Ag2F5 in P-1, silver-site cadmium (site 3 of 4), 1-in-8 replacement
functional: LDA
mean density of states in a window of roughly ±0.4 eV centred on E_F: 0.281 states/eV per atom

VTi3C3N in R3m, neutral antisite carbon on the nitrogen sublattice, 32-atom supercell
functional: HSE06
mean density of states in a window of roughly ±0.4 eV centred on E_F: 0.220 states/eV per atom

ZrCo4Pd in F-43m, neutral vacancy on the palladium sublattice, 24-atom supercell
functional: v2-sregTM
mean density of states in a window of roughly ±0.4 eV centred on E_F: 1.042 states/eV per atom
spin polarisation of the electronic states near the Fermi level: -64.27 %
net spin magnetization integrated over the cell: 22.35 μB
largest atomic spin magnetic moment: 1.587 μB

Y4Zn3Al in R-3m, Mg substituting for Zn (site 2 of 2), 16.7% Mg
functional: HSE06
mean density of states in a window of roughly ±0.4 eV centred on E_F: 0.578 states/eV per atom

Ba6O5F in C2/m, oxygen-site chlorine (site 3 of 3), 1-in-15 replacement
functional: r2SCAN
mean density of states in a window of roughly ±0.4 eV centred on E_F: 0.220 states/eV per atom

ordered Sn0.4Si0.6 in Cm, neutral hydrogen at an interstitial site, 30-atom supercell
functional: SOGGA
mean density of states in a window of roughly ±0.4 eV centred on E_F: 0.148 states/eV per atom

Ta2NbW5 in P-4m2
functional: r2SCAN
mean density of states in a window of roughly ±0.4 eV centred on E_F: 0.532 states/eV per atom

L10 CoPt in P4/mmm, Bi substituting for Pt, 1 in 16
functional: r2SCAN+rVV10
mean density of states in a window of roughly ±0.4 eV centred on E_F: 0.754 states/eV per atom
spin polarisation of the electronic states near the Fermi level: -64.49 %
net spin magnetization integrated over the cell: 38.01 μB
largest atomic spin magnetic moment: 2.174 μB